formula  symmetry  case  experimental value  theory  result
monoclinic bismuth trioxide  -  (010) surface plane  -  DFT (r2SCAN)  specific surface energy 0.29 J/m^2
Sc4As3S  Cmmm  -  -  r2SCAN+rVV10  volume per atom 19.6 Å3/atom
high-pressure orthorhombic iron tetraphosphide  -  -  density 4.22 g/cm³ (orthorhombic high-pressure (p), 298 K, X-ray density)  r2SCAN+rVV10  mass density 4.27 g/cm^3; ΔE vs. competing phases 23 meV per atom; E_coh 4.18 eV/atom
monoclinic LaSc3S6  P21/m  (20-1) surface plane  -  r2SCAN+rVV10  specific surface energy 0.81 J/m^2
orthorhombic SrThBr6  Pmma  -  -  hybrid DFT (HSE06)  calculated direct band gap 3.81 eV
tetragonal Al2SiSe  I-42d  -  -  hybrid DFT (HSE06)  calculated direct band gap 1.97 eV; mass density 2.85 g/cm^3; ΔE vs. competing phases 68 meV per atom
orthorhombic Ba3GaO5  Pnma  -  -  DFT (r2SCAN)  ΔH_f -2.48 eV/atom
rhombohedral CdInSbTe  R3m  -  -  r2SCAN with independent particles and HSE06's gap, at long wavelengths  long-wavelength birefringence in the independent-particle approximation 0.076; static refractive index in the independent-particle approximation 3.13
Ga2SiTe  I-42d  -  -  Slack's formula on r2SCAN's elastic constants  κ_L (Slack, 300 K) 7.7 W m-1 K-1
rhombohedral Hf6ON  R-3  -  -  DFT (r2SCAN)  mass density 13.25 g/cm^3; ΔE vs. competing phases 4 meV per atom; E_coh 6.98 eV/atom; density of states at the Fermi energy 0.36 per eV per atom
tetragonal MgCdZn2Te4  I-4  (110) surface plane  -  DFT (r2SCAN)  specific surface energy 0.32 J/m^2
CuAu-ordered GaAlN2  P-4m2  -  -  hybrid DFT (HSE06)  calculated band gap 4.18 eV